Calculated properties

crystal; symmetry; functional; transverse speed of sound in a polycrystal [km/s]; elastic Debye temperature [K]
Mo₃WPt₈; #71; PET-OMat-S (machine-learned potential); 2.143; 287.5
BeCdSnPbAs4; I-4; MACE-MPA-0 (machine-learned potential); 1.835; 205.9
V₄Ni₂Pd; #65; MACE-MPA-0 (machine-learned potential); 3.164; 448.1
WFe₅Al₄; #123; DFT (PBEsol); 3.593; 523.8